First-principles data

| formula | system | theory | remark | defect-induced initial-state ΔEB(Si 2p) for one atom at a distance of 1.7 Å from the defect center [eV] | defect-induced Si 2p core-level binding energy shift (initial-state approximation, mean of 2 atoms at 2.4 Å from the defect centre) [eV] | defect-induced initial-state Si 2p binding-energy shift averaged over 2 atoms 2.6 Å from the defect center (lower-valued of 2 site types at that distance) [eV] | defect-induced initial-state Si 2p binding-energy shift for one atom 2.6 Å from the defect center (higher-valued of 2 site types at that distance) [eV] | defect-induced initial-state Si 2p binding-energy shift for one atom 2.7 Å from the defect center (lower-valued of 2 site types at that distance) [eV] | defect-induced initial-state Si 2p binding-energy shift for one atom 2.7 Å from the defect center (higher-valued of 2 site types at that distance) [eV] |
|---|---|---|---|---|---|---|---|---|---|
| SiO2 on Si(001) under 1.5% biaxial tension | interstitial H (charge -1; 8.8 Å into the Si from the interface; nearest its centre are H at 0.0 Å, Si at 1.7 Å and Si at 2.4 Å) in a stack | PBEsol on HSE06 geometries | atoms' shifts narrowly missed their lab check; one small model of the interface | -0.42 | -0.36 | -0.50 | -0.32 | -0.42 | -0.28 |